Calculated properties

formula & space group & case & theory & result \\
\hline
tetragonal Ag₂HgZrTe₄ & I4̄2m, no. 121 & - & PBEsol & ΔEf -0.23 eV/atom \\
rhombohedral Cs₄BeSb₂ & R3̄m, no. 166 & - & PET-OMat-S (machine-learned potential) & C44 3.15 GPa; VRH Poisson's ratio 0.309; aggregate compressional wave velocity VP 2.111 km/s; shear sound speed (polycrystalline) 1.110 km/s; Debye temperature from elastic constants 99.06 K \\
tetragonal Rb₂MgSiS₄ & I4̄2m, no. 121 & - & BLYP & volume 28.1 Å3/atom \\
monoclinic KRbTl₂O₂ & Cm, no. 8 & -0.8% biaxial strain in the (010) plane & PBEsol+D3 & E_strained − E_unstrained 0.494 meV atom⁻¹; mean biaxial stress (tension positive) -0.439 GPa \\